[r²SCAN] NbSnTiZn (Pmmm, No. 47): interband part of Im ε(ω) at a photon energy of 3 eV = 13, interband part of Im ε(ω) at a photon energy of 5 eV = 14